Computed values

Q: What does GGA-PBEsol give for the band of the torsion of CH3 bonded to C (2 modes per cell) at the reacting site after the step Si-H* + Mo(NtBu)2(NMe2)2 → Si-Mo(NtBu)2(NMe2)* + HNMe2 on Si(100)-(2×1), with one H on each dimer atom (1.2 nm² cell) (remark: the product may have lower forms)?
A: The intensity-weighted average harmonic wavenumber is 269 cm⁻¹.

Task: estimate the HSE06 ΔSCF on r²SCAN geometries result for a Ga atom (neighbours O at 1.92, 1.93, 2.00 and 2.09 Å; H at 1.56 Å; nearest metal Ga at 2.92 Å; 1.56 Å from the defect) at an O vacancy with one H 3.0 Å away (charge -1; as H on metal; the missing O was bonded to 3 Ga; the metals nearest to the vacant site are Ga at 1.0 Å, Ga at 1.8 Å, Ga at 2.5 Å, Ga at 3.0 Å and Ga at 3.2 Å) in Ga2O3 (amorphous) (remark: not checked against measurements; a learned potential made the glass; metals trap two of the electrons; includes a lasting rearrangement of the glass; without the cell's charged background, about 0.2 eV higher per unit of positive charge).
Answer: Ga 2p XPS binding energy shift vs. the mean over Ga atoms in the defect-free film -0.77 eV

Q: What does HISS give for a V_N–H complex near the SiO2/polar GaN interface (1.3 Å deep in GaN, interface 1, Ga-face (0001) GaN/SiO2) (remark: one site in one model; includes a wider rearrangement of the stack; its depth differs with its charge; the same calculation in HSE06 missed its lab check)?
A: The thermodynamic charge transition level ε(+2/0) referenced to the GaN valence band maximum is 2.48 eV.

Task: estimate the RPBE result for one added atom of chlorine in titanium disilicide in Fddd, No. 70 (on the Si sublattice, displacing the host Si, axes ordered a < b < c) (remark: not checked against measurements; a lower pair with a displaced host atom isn't counted; may not be converged with the cell's size).
Answer: formation energy relative to the most stable Cl site in the extreme Ti-rich limit, where a native defect has zero formation energy 3.17 eV, formation energy relative to the most stable Cl site in the extreme Si-rich limit, where a native defect has zero formation energy 1.78 eV and formation energy relative to the most stable Cl site, at the midpoint of the chemical potential range 2.33 eV